First-principles data

1. VNb [Cmmm], (010) face, slab thickness = 4.6 Å: PBEsol electronic DOS in a window of about ±0.2 eV centered on the Fermi energy 1.478 states/eV per atom